crystal	space group	functional	result
HoRhGe2	Immm	r2SCAN, from the optical spectrum	intraband plasma energy ħω_p 3.31 eV
Ac2CuSbTe5	Pnma	r2SCAN	heat of formation -1.1 eV atom⁻¹